Calculated properties

LDA run on Ba-doped m-ZrO2 (P21/c), 6.25 cat% Ba, with 3.12% compensating O vacancies, clamped to the polar phase's (001) plane at -2% biaxial strain, in its own lowest orientation, one quasi-random Zr30Ba2O62 cell (remark: not checked against measurements) finished: shortest pseudocubic lattice parameter = 4.911 Å, middle pseudocubic lattice parameter = 5.149 Å, maximum pseudocubic lattice parameter = 5.328 Å
r2SCAN with HSE06 band edges run on cubic Sc2O3 (Ia-3), interstitial Cu (remark: a lower state may be missing; such peaks were too low in GaN) finished: emission peak energy for radiative electron capture in charge state +2 = 2.85 eV
LAK on r2SCAN geometries run on amorphous indium gallium zinc oxide with an atomic ratio of In:Ga:Zn = 1:3:2, Ga atom (bonded to 4 O; 3.67 Å from the defect) at an O vacancy (charge +2; the missing O was bonded to 3 Ga; nearest metals Ga at 2.3 Å, Ga at 2.6 Å, Ga at 2.8 Å, Ga at 2.8 Å and Zn at 2.9 Å) (remark: such values missed their lab check; a learned potential made the glass; the sign means little, as η is near 1) finished: ⁷¹Ga quadrupolar coupling constant C_Q = 17.8 MHz
HISS run on alpha-Al2O3, Co_i defect, net spin 0 μB at charge +3 and 1 μB at charge +2, in a metastable form at charge +2 (remark: such values missed their lab check) finished: vertical optical emission energy, conduction band to defect, charge +3 before capture = 5.16 eV, E_abs for electron photoemission to the conduction band from q = +2 (vertical) = 8.48 eV, vertical transition energy for radiative hole capture, initial charge state +2 = 0.96 eV, E_abs for hole photoemission to the valence band from q = +3 (vertical) = 4.29 eV